| formula | case | method | remark | atoms-in-molecules (AIM) charge on Al in the ground state [e] | Bader charge on core-ionised Al, counting the hole's positive charge [e] |
|---|---|---|---|---|---|
| non-crystalline Al2O3 carrying 7.2 OH per nm² of surface | surface Al atom (bonded to 5 O, and to O of the adsorbate; 1.9 Å below the adsorbate-free surface's top heavy atom) beside intact adsorbed SiMe3(OMe), surface concentration Γ = 0.90 nm⁻² | r2SCAN on r2SCAN+rVV10 geometries | one small patch, and a learned potential made the glass; the surface is metastable, as it has a lower form | 2.52 | 2.97 |